According to HSE, Pb$_{2}$MgSSe$_{2}$ [Imm2, No. 44] has a calculated energy gap of 1.00 eV.

According to GGA-PBEsol, NbV2RuN4 [P3m1] has a near-Fermi-level density of states (DOS, window half-width ≈ 0.2 eV) of 0.559 states/eV per atom, a Voigt–Reuss–Hill shear modulus of 189.4 GPa, a Young's modulus (Voigt–Reuss–Hill average) of 479.5 GPa, a C$_{11}$ of 537.9 GPa, a C$_{12}$ of 204.1 GPa and a C$_{13}$ of 215.2 GPa.

According to HSE06+D3, YFI$_{2}$ [P6$_{3}$/mmc, No. 194] ((11$\bar{2}$0) biaxial strain, ε = -3%) has a calculated energy gap of 3.44 eV.

At the HSE level, GaAlO$_{2}$ [R$\bar{3}$m, No. 166] ([1$\bar{1}$00] axis strained by +2.4%, remaining dimensions unchanged) shows a strain energy of 6.342 meV atom⁻¹ and a uniaxial normal stress (compression negative) of 8.024 GPa.

According to r²SCAN, NaO2Cl [C2/c] (+1% uniaxial strain along [001]) has a total (electronic + ionic) dielectric constant of 4.5.

According to r²SCAN, Al$_{3}$GaSb$_{4}$ [P$\bar{4}$3m, No. 215] has a theoretical density of 4.514 g/cm³, an average nearest-neighbour interatomic distance of 2.668 Å, an a-axis lattice constant of 6.167 Å, an average distance between Ga and its 4 nearest neighbours of 2.665 Å and an average distance between Al and its 4 nearest neighbours of 2.672 Å.

At the HSE level, YAuTe2 [R-3m] shows a calculated smallest valence-to-conduction band gap at the same k-point of 2.235 eV.

According to MVS, KBaSb [P6$_{3}$/mmc, No. 194] has a CBM effective mass of 0.33 m0.